DFT results

We ran r2SCAN+rVV10 on a surface Si atom (bonded to 3 Si, and to N of the adsorbate; 0.3 Å below the adsorbate-free surface's top heavy atom) beside the adsorbed product of the step HfCp(NMe2)3 → Hf(C5H5)(NMe2)2* + NMe2* on bare Si(100) slab with p(2×2) dimer buckling (surface coverage 0.85 nm⁻²) (remark: the product may have lower forms) and found that its shortest Si–Si bond length is 2.38 Å, its Si-Si bond length (max) is 2.40 Å and its Si–N(ads) bond length is 1.87 Å.